Computed values

According to PET-MAD-S 1.6 (machine-learned potential), K₃TeF (No. 166) has a volume of 28.6 A^3/atom.
According to DFT-PBE, a (010) thin film of ordered Hf₀.₅Ti₀.₅Si (thickness ≈ 10 Å, indices referred to the ordered cell, Ta substituted for the outermost Hf) has a density of states within about 0.2 eV of the Fermi energy of 0.684 states/eV per atom, a degree of spin polarisation around EF of -7.08 % and a largest on-site spin moment of 0.090 μB.
At the HSE06@PBE level, AlInO₃(112̄0) surface (No. 161) (film 7.7 angstroms in thickness) shows a CBM depth below vacuum of 4.52 eV.
At the WC level, Ti₂AuCu(110) surface (No. 99) (film 4.5 angstroms in thickness) shows a work function Φ of 4.14 eV.